formula & space group & lab value & functional & ρ [g/cm3] & average nearest-neighbor distance ⟨d$_{NN}$⟩ [Å] & length of lattice vector a [Å] & c [Å] & ⟨d⟩ from the S site to its 4 NNs [Å] \\
\hline
CuAlS2 & R-3m & CuAlS2 (chalcopyrite, I-42d): density 3.47 g/cm³ & GGA-PBEsol & 3.519 & 2.191 & 3.518 & 20.42 & 2.332 \\